First-principles data

Experimentally, AlCa3Sb3 (Pnma) has a bulk modulus of 39.1 GPa (speed of sound). Within r2SCAN meta-GGA, orthorhombic AlCa3Sb3 (Pnma) is found to have a bulk modulus B of 41 GPa.

Within r2SCAN meta-GGA, sulvanite Cu3VS4 (P-43m) is found to have a bulk modulus B of 47 GPa.

monoclinic Al3Fe2Si3 (P21/c) was studied in r2SCAN meta-GGA, where its bulk modulus B equals 157 GPa.

Within r²SCAN+U, Y2VO5 (C2/c) is found to have a bulk modulus B of 96 GPa.

Within r2SCAN meta-GGA, orthorhombic Ti3AsN (Cmcm) is found to have a bulk modulus B of 185 GPa.

Within r2SCAN meta-GGA, La3Ni2Ge2 (Immm) is found to have a bulk modulus B of 71 GPa.

Within r2SCAN meta-GGA, orthorhombic AlBa3Sb3 (Cmce) is found to have a bulk modulus B of 33 GPa.

orthorhombic Sc5Si2Te2 (Cmce) (NSP calculation) was studied in r2SCAN meta-GGA, where its bulk modulus B equals 76 GPa.

rhombohedral Cr2S3 (R-3) was studied in r2SCAN meta-GGA, where its bulk modulus B equals 73 GPa.

Within r²SCAN+rVV10, NbAsTe (Immm) is found to have a bulk modulus B of 101 GPa.

Within r²SCAN+rVV10, cubic ordered InSb0.125As0.875 (F-43m) is found to have a bulk modulus B of 58 GPa.

K2BH4 (P21/m) was studied in r2SCAN meta-GGA, where its bulk modulus B equals 7 GPa.